With PBEsol ΔSCF on r²SCAN+rVV10 geometries, we obtain for a surface Co atom (bonded to 9 Co, and to O of the adsorbate; 0.2 Å above the adsorbate-free surface's top heavy atom) beside intact adsorbed EtOH on clean (0001) surface of cobalt (coverage 1.19 per nm²) (remark: its calibration, in a metal, may not carry over; about the mean of a spin-split line) a core-level Co 2p3/2 binding energy (from the Fermi level, calibrated to one measured line) of 778.21 eV.
Calculations on a surface Co atom (bonded to H and 7 Si; 0.5 Å below the adsorbate-free surface's top heavy atom) beside reacted SiH3(NEt2) (split into C4H12NSi (on Co and Si) and H (on Co and Si)) on Si-terminated bare CoSi2(111) surface (outermost trilayer Si-Co-Si) (coverage 0.91 per nm²) with PBEsol ΔSCF on r²SCAN+rVV10 geometries (remark: its lab check passed, but had no case like this; its calibration, in a metal, may not carry over; other products may be lower) yield a core-level Co 2p3/2 binding energy (from the Fermi level, calibrated to one measured line) of 778.51 eV.